Computed values

We ran r²SCAN on cubic Ca2Rh (space group Fm-3m) and found that its elastic constant (C11) is 95.6 GPa, its elastic constant (C12) is 16.6 GPa and its elastic constant (C44) is 7.1 GPa.